Task: estimate the LAK + Landauer transport result for interstitial O at the Σ23 (5 -14 3)/(-5 -13 6) asymmetric GB of bcc Mo, θ = 40.5° (86 sites prescreened with a machine-learned potential, this one at rank 27 from the most stable, 0.66 solute atoms per square nanometre) (remark: the same calculation in r2SCAN missed its lab check on pure metals' clean boundaries).
Answer: solute contribution to the specific grain boundary resistance 0.047 fΩ m², specific resistance (resistance × area) 1.02 fΩ m², ⟨R⟩ for electrons impinging from the (5 -14 3) grain 54.9 %, ⟨R⟩ for electrons impinging from the (-5 -13 6) grain 54.1 % and ballistic Landauer conductance per unit area 0.5332 ×10¹⁵ S/m²

Q: What does LAK + Landauer transport give for Ag at the Σ5 (310)[001] symmetric tilt grain boundary in fcc Cu (substituting for Cu, 4.95 solute atoms per nm²) (remark: the same calculation in r2SCAN missed its lab check on pure metals' clean boundaries)?
A: The solute contribution to the specific grain boundary resistance is 0.041 fΩ m², the specific resistance (resistance × area) is 0.198 fΩ m², the R̄ is 18.4 % and the ballistic Landauer conductance per unit area is 0.9313 ×10¹⁵ S/m².

Task: estimate the r²SCAN + Landauer transport result for Ti-for-Si substitution at the (110) twin boundary of MnP-structure NiSi (GB solute coverage = 2.94 atoms nm⁻²) (remark: this method missed its lab check on pure metals' clean boundaries; may not be converged).
Answer: solute contribution to the specific grain boundary resistance 0.55 fΩ m², specific resistance (resistance × area) 1.72 fΩ m², R̄ 51.0 % and ballistic Landauer conductance per unit area 0.2964 ×10¹⁵ S/m²

Q: What does r²SCAN + Landauer transport give for substitutional Ag on the Al site at the Σ5(310)[001] symmetric tilt grain boundary of CsCl-type NiAl (GB solute coverage = 3.86 atoms nm⁻²) (remark: this method missed its lab check on pure metals' clean boundaries; the solute changed the boundary's structure; may not be converged)?
A: The solute contribution to the specific grain boundary resistance is 0.113 fΩ m², the specific resistance (resistance × area) is 0.688 fΩ m², the R̄ is 40.8 % and the ballistic Landauer conductance per unit area is 0.5925 ×10¹⁵ S/m².

Q: What does LAK + Landauer transport give for Al at the Σ5 (310)[001] symmetric tilt grain boundary in fcc Ir (replacing Ir, 4.28 solute atoms per nm²) (remark: the same calculation in r2SCAN missed its lab check on pure metals' clean boundaries; may not be converged)?
A: The solute contribution to the specific grain boundary resistance is 0.314 fΩ m², the specific resistance (resistance × area) is 1.13 fΩ m², the R̄ is 69.5 % and the ballistic Landauer conductance per unit area is 0.6135 ×10¹⁵ S/m².

Task: estimate the PBEsol + Landauer transport result for H at the Σ5 (001) twist grain boundary in fcc Rh (interstitial, 1.38 solute atoms per nm²) (remark: the same calculation in r2SCAN missed its lab check on pure metals' clean boundaries; may not be converged).
Answer: solute contribution to the specific grain boundary resistance 0.009 fΩ m², specific resistance (resistance × area) 0.430 fΩ m², R̄ 50.4 % and ballistic Landauer conductance per unit area 1.172 ×10¹⁵ S/m²

Task: estimate the LAK + Landauer transport result for O at the Σ7 (321)[-111] symmetric tilt grain boundary in bcc W (interstitial, 5.32 solute atoms per nm²) (remark: the same calculation in r2SCAN missed its lab check on pure metals' clean boundaries; the solute changed the boundary's structure; may not be converged).
Answer: solute contribution to the specific grain boundary resistance 0.77 fΩ m², specific resistance (resistance × area) 2.15 fΩ m², R̄ 60.9 % and ballistic Landauer conductance per unit area 0.2836 ×10¹⁵ S/m²

Task: estimate the PBEsol + Landauer transport result for the O-decorated (10-12)[1-210] symmetric tilt grain boundary in hcp Ru (interstitial solute, N/A = 2.92 nm⁻²) (remark: the same calculation in r2SCAN missed its lab check on pure metals' clean boundaries).
Answer: solute contribution to the specific grain boundary resistance 0.034 fΩ m², specific resistance (resistance × area) 0.577 fΩ m², R̄ 50.0 % and ballistic Landauer conductance per unit area 0.8658 ×10¹⁵ S/m²

Task: estimate the LAK + Landauer transport result for Si substituting for Ru at the Σ5 (210)[001] symmetric tilt grain boundary in CsCl-type RuAl (2.51 solute atoms per nm²) (remark: the same calculation in r2SCAN missed its lab check on pure metals' clean boundaries; the solute changed the boundary's structure; may not be converged).
Answer: solute contribution to the specific grain boundary resistance 0.76 fΩ m², specific resistance (resistance × area) 2.70 fΩ m², R̄ 78.2 % and ballistic Landauer conductance per unit area 0.2894 ×10¹⁵ S/m²

Q: What does PBEsol + Landauer transport give for the asymmetric (-5 -3 4)/(-3 2 1) boundary between θ-CuAl2 grains misoriented by 31° with carbon in interstitial boundary sites (95 sites prescreened with a machine-learned potential, this one at rank 2 from the most stable, 0.91 solute atoms per square nanometre) (remark: the same calculation in r2SCAN missed its lab check on pure metals' clean boundaries)?
A: The solute contribution to the specific grain boundary resistance is 0.050 fΩ m², the specific resistance (resistance × area) is 0.981 fΩ m², the ⟨R⟩ for electrons impinging from the (-5 -3 4) grain is 49.8 %, the ⟨R⟩ for electrons impinging from the (-3 2 1) grain is 48.2 % and the ballistic Landauer conductance per unit area is 0.4994 ×10¹⁵ S/m².

Task: estimate the PBEsol + Landauer transport result for L12 Al3Sc Σ5 (210)[001] STGB containing Cl substituted for Al (GB solute coverage = 0.89 atoms nm⁻²) (remark: the same calculation in r2SCAN missed its lab check on pure metals' clean boundaries).
Answer: solute contribution to the specific grain boundary resistance 0.19 fΩ m², specific resistance (resistance × area) 1.67 fΩ m², R̄ 49.1 % and ballistic Landauer conductance per unit area 0.2945 ×10¹⁵ S/m²